* CaCdSi2P4 in Pc: r²SCAN volume per atom 22.2 Å³ per atom
* PaSc5C5 in Cm: r²SCAN volume per atom 15.1 Å³ per atom
* Nb2Mn2FeAl in Cmcm: r²SCAN volume per atom 14.1 Å³ per atom
* Zn7GeRuMo15O56 in P1: r²SCAN volume per atom 17.7 Å³ per atom
* Bi2CrV2WO14 in P-1: r²SCAN+rVV10 volume per atom 12.6 Å³ per atom
* Cu5O in I4/mmm: r²SCAN volume per atom 11.4 Å³ per atom
* Sn12Ge2IrTaO32 in Fmmm: HSE volume per atom 11.6 Å³ per atom
* TmP in Fm-3m: r²SCAN volume per atom 21.7 Å³ per atom
* RhSn10Ge4SbO32 in Fmmm: r²SCAN volume per atom 11.3 Å³ per atom
* Ti2NbAu2 in I4/mmm: optB86b-vdW volume per atom 16.9 Å³ per atom
* ZrAuIn in F-43m: LDA volume per atom 21.5 Å³ per atom
* LiCuSb2S4 in Pm: r²SCAN volume per atom 21.4 Å³ per atom
* Ta3Ir12Ge2 in Amm2: r²SCAN volume per atom 15.3 Å³ per atom
* Na3CaTi4Si8O24 in P2: r²SCAN volume per atom 11.1 Å³ per atom
* Zr3TeO8 in P2_1: r²SCAN volume per atom 12.4 Å³ per atom
* Mg4TiV3P16O48 in P-1: r²SCAN+U volume per atom 12.1 Å³ per atom